Zn3In, (001) slab, thickness ≈ 8 Å by LDA => mean density of states in a window of roughly ±0.2 eV centred on E_F 0.330 states/eV per atom
Ti5In2Sn (space group I4/mmm, no. 139) by HSE06 => theoretical band gap 0.0 eV
TaNb4Si3 (space group C2/c, no. 15), In(Si) (next to 8 Nb and 2 Si), 1 out of 12 by PET-MAD-S 1.6 (machine-learned potential) => substitution energy E_sub 2.6 eV
Ru2Al3 (space group I4/mmm, no. 139), W(Ru), 1 out of 10 by PBEsol => substitution energy E_sub 2.2 eV
In4BiP3 (space group Imma, no. 74) by PET-OMat-S (machine-learned potential) => atomic volume 31 Å^3/atom
In2Ga4PAs5 (space group P3m1), Ge substituting for In (next to 1 As and 3 P), 1 in 8 by r2SCAN => theoretical energy separation between the highest filled and lowest empty states 0.000 eV
CdIn2GeAs4 (space group I-42m) by PBEsol (remark: without LO-TO splitting) => ω_max(Γ) 254 cm⁻¹
Cd2HgZn3Se6 (space group P3m1, no. 156), O(i)^{0}, 36-atom cell, chemical potentials of the pure elements by PBEsol => formation energy E_f -0.3 eV